First-principles data

With SOGGA, we obtain for Zn2AgY3 (P-3m1) an atomic volume of 22.1 A^3/atom.

Calculations on BaZrN2 (P4/nmm) (at 4 GPa) with BLYP (remark: without LO-TO splitting) yield a highest phonon wavenumber at q = 0 (without LO–TO splitting) of 696 cm⁻¹.

With PBEsol+U, we obtain for Y2CdO4 (Cmcm) (remark: doubtful) a hole effective mass (harmonic mean over directions) of 0.924 mₑ.

Calculations on Cu3Ru (P-6m2) with HISS+SOC (remark: doubtful) yield an avg. Fermi velocity v_F of 6.302 10⁵ m/s.

Calculations on ScGa2N3 (Imm2) with HSE06+BSE yield a real part of the complex refractive index at 589 nm with excitonic effects of 2.522.

Calculations on HfTiCAs (P6_3mc) with HSE06 (remark: without LO-TO splitting) yield a highest phonon wavenumber at q = 0 (without LO–TO splitting) of 541 cm⁻¹.

Calculations on K2TeBr4I2 (I4/m) (-1.5% biaxial strain in the (001) plane) with HSE06 yield a calculated E_g of 2.37 eV.

Calculations on BTaO4 (F-43m) with PBEsol yield an ε(0) of 4.8.

With HSE06, we obtain for IrPt2Zn (P4/mmm) a lowest zone-center optical phonon frequency (negative if imaginary) of 105.5 cm⁻¹.

Calculations on Ga2Ir2YMg (P-3m1) (-2% biaxial strain in the (0001) plane) with HSE06 yield a calculated E_g of 0.00 eV.

With r²SCAN+SOC, we obtain for AgRuTiY (P4mm) (on the lattice of YScRuAg) a density of states within about 0.2 eV of the Fermi energy of 0.817 states/eV per atom and an avg. Fermi velocity v_F of 3.000 10⁵ m/s.

Calculations on ordered TiPtGe0.5Si0.5 (R3m) with PBEsol yield an elastic constant C13 of 113.3 GPa, an elastic constant C33 of 295.1 GPa, an elastic constant C44 of 61.21 GPa, a ν (Hill average) of 0.324, a polycrystalline longitudinal elastic wave velocity v_l of 5.264 km/s and an aggregate shear-wave velocity V_S of 2.684 km/s.